## amorphous hafnium zirconium tantalum silicon oxide (Hf0.3Zr0.3Ta0.28Si0.12O2.14)
r2SCAN meta-GGA results
remark: a learned potential made the glass
static dielectric constant: 16.7